Simulation summary

| crystal | system | theory | remark | result |
|---|---|---|---|---|
| amorphous InGaZnO4 with a low mass density of 5.24 g cm⁻³ | Ga atom (bonded to 4 O; 2.39 Å from the defect) at an O vacancy holding two H (charge +2; as one H on metal and a hydroxyl; the missing O was bonded to 2 In and 2 Zn; nearest metals Zn at 1.9 Å, Zn at 2.0 Å, In at 2.3 Å, In at 2.7 Å and Ga at 3.5 Å) | LAK on r2SCAN geometries | such values missed their lab check; a learned potential made the glass | nuclear quadrupole coupling constant C_Q of ⁷¹Ga 13.2 MHz |
| GaMe3 adsorbed on fluorinated anatase TiO2(101), with 5.2 terminal F and 5.2 bridging F per nm² | coverage 0.86 per nm², intact | RPBE-D3//r2SCAN+rVV10 | not checked against measurements; the gap nearly closes, so it's sensitive to the cell and method | adsorption energy (negative if bound) -0.44 eV |